SrLaFe$_{2}$O$_{6}$ (Fm$\bar{3}$m, cubic)
functional: PBEsol
magnetization M: 0.63 μB per atom

Fe2CoPd (Cmmm)
functional: MS0
magnetization M: 2.00 μB per atom

Rb$_{2}$MnI$_{4}$ (I4/mmm, tetragonal), -2.25% biaxial strain in the (001) plane, other dimensions held
functional: HSE06
magnetization M: 0.00 μB per atom

Hf$_{3}$FeRh$_{2}$ (P4/mmm, tetragonal)
functional: OFR2
remark: doubtful
magnetization M: 0.15 μB per atom

Ni$_{3}$Ga (Pm$\bar{3}$m, cubic)
functional: mBEEF
magnetization M: 0.25 μB per atom
experimental value: Ni3Ga (Pm-3m): saturation moment per atom = 0.029 μB (doped with 0.1 at.% Fe; printed per Fe atom, magnetization)

Cs$_{2}$KCuF$_{6}$ (Fm$\bar{3}$m, cubic)
functional: HSE12
magnetization M: 0.20 μB per atom

HfZrMoCo (P4mm)
functional: MS-B86bl
magnetization M: 0.11 μB per atom

MnAl (P4/mmm), at 5 GPa
functional: PBEsol
magnetization M: 0.90 μB per atom

VFeRhPt (Pmmm, orthorhombic), +0.5% uniaxial strain along [001]
functional: PBEsol
remark: doubtful
magnetization M: 0.43 μB per atom

Fe$_{7}$Ni (Im$\bar{3}$m, cubic)
functional: PBEsol+SOC
magnetization M: 2.28 μB per atom

MnCo2AuN (No. 123), constrained to the MnCo2CuN lattice
functional: r2SCAN+rVV10
magnetization M: 1.31 μB per atom

Ti$_{6}$In$_{2}$ON (Fm$\bar{3}$m, cubic)
functional: PBEsol
magnetization M: 0.10 μB per atom

HfAl$_{2}$Mn$_{3}$ (P4/mmm, tetragonal), +1.8% shear strain between [100] and [001]
functional: r2SCAN
magnetization M: 1.53 μB per atom

NaLaVO$_{4}$ (P4/nmm, tetragonal)
functional: HSE12
remark: not the ground state
magnetization M: 0.14 μB per atom

Sc$_{5}$Co$_{4}$Fe (P4/mmm, tetragonal)
functional: r2SCAN
magnetization M: 0.29 μB per atom

MnNiPtAl (F-43m)
functional: WC
magnetization M: 1.04 μB per atom